Computed values

monoclinic AgLi₃I₄ in Pc by PBEsol => conduction-band effective mass 0.31 m₀
monoclinic Pb₄ZnTe₂Se₃ in Cm by PBEsol (remark: doubtful: the gap is so narrow that the bands may be inverted) => conduction-band effective mass 0.24 m₀
tetragonal GaCd₂CuS₄ in I4̄2m, uniaxial strain ε = -1% along [001] by PBEsol => conduction-band effective mass 0.10 m₀
monoclinic AsS (arsenic monosulfide) in C2/c, under 1.5 GPa pressure by HSE06+D3(BJ) (remark: doubtful) => conduction-band effective mass 0.53 m₀
orthorhombic S (sulfur) in Cmcm, under 6 GPa pressure by rev-vdW-DF2 => conduction-band effective mass 0.43 m₀
MgZnO2 in I-42d, -0.75% biaxial strain in the (001) plane by HSE06 => conduction-band effective mass 0.32 m₀
ScGe2SbTe5 in P3m1, at 2 GPa by LDA (remark: doubtful) => conduction-band effective mass 0.46 m₀
hexagonal CuCNS in P6₃mc, [0001], [112̄0] shear strain component = +3.38% by PBEsol => conduction-band effective mass 0.77 m₀
monoclinic BiS₂ (bismuth disulfide) in C2/m, under 1 GPa pressure by PBEsol => conduction-band effective mass 0.32 m₀
Na2AuGaF6 in C2/m by r2SCAN => conduction-band effective mass 0.87 m₀
CaSnO3 in R-3, -1.5% biaxial strain in the (0001) plane by GLLB-SC => conduction-band effective mass 0.46 m₀
tetragonal ZnCdTe₂ in P4̄m2, uniaxial strain ε = +2% along [110] by AM05 => conduction-band effective mass 0.07 m₀
monoclinic C₁₂H₈AgN₅O₃ in C2, under 3 GPa pressure by rVV10 => conduction-band effective mass 1.96 m₀
KYIn2Cl6 in R3, +3% shear strain between [1-100] and [0001] by SCAN (remark: doubtful) => conduction-band effective mass 0.96 m₀
Mg2Zn3S2Te3 in R3m, -3% uniaxial strain along [1-100] by r2SCAN => conduction-band effective mass 0.23 m₀
PdS2Br6 in P-1, at 8 GPa by TASK => conduction-band effective mass 0.45 m₀
tetragonal AlGaZnSe₄ in I4̄ by r2SCAN => conduction-band effective mass 0.19 m₀
R-niobium pentoxide in C2/m, ε_biax = +2% in the (010) plane, all other strains zero by LAK => conduction-band effective mass 0.77 m₀; vs measured: unstrained Nb2O5 (phase not stated): electron mass 3 m_e (density-of-states)
monoclinic Cd₄Se₃Te in Cm, -1.2% isotropic strain within the (100) plane by vdW-DF-cx => conduction-band effective mass 0.06 m₀
trigonal Al₃In₃P₂As₄ in P3m1, -1.5% isotropic strain within the (0001) plane by PBEsol+D3(BJ) (remark: doubtful) => conduction-band effective mass 0.07 m₀
monoclinic TiSi₃O₈ in P2/m, ε_biax = +1.5% in the (001) plane, all other strains zero by optB88-vdW => conduction-band effective mass 1.09 m₀
rhombohedral RhKSe₂ in R3̄m, uniaxial strain ε = +2% along [0001] by HSE06 => conduction-band effective mass 0.31 m₀
tetragonal Pb₈S₃Se₄Te in P4/mmm by r2SCAN => conduction-band effective mass 0.17 m₀
monoclinic CdLi₂GeSe₃Te in Cm by r2SCAN (remark: doubtful) => conduction-band effective mass 0.19 m₀
tetragonal CSe₂ (carbon diselenide) in P4₂/mnm, under 0.5 GPa pressure by PBEsol+D3(BJ) => conduction-band effective mass 0.61 m₀
He in Im-3m by GLLB-SC (remark: doubtful) => conduction-band effective mass 1.52 m₀
monoclinic InKP₂S₇ in C2 by HSE06 (remark: doubtful) => conduction-band effective mass 1.27 m₀
B2S2O9 in C2, at 1.5 GPa by HSE06+D3 => conduction-band effective mass 0.60 m₀
tetragonal Al₂ScLaO₆ in P4/mmm, under 3 GPa pressure by PBEsol => conduction-band effective mass 0.73 m₀
Cu2SiSe3 in Cc by LDA+U => conduction-band effective mass 0.09 m₀
tetragonal CrCa₂O₃I in P4/nmm, constrained to the Ca₂CrO₃Br lattice by HSE06+D3(BJ) => conduction-band effective mass 1.55 m₀
tetragonal TaCaNO₂ in I4/mcm by LDA => conduction-band effective mass 0.33 m₀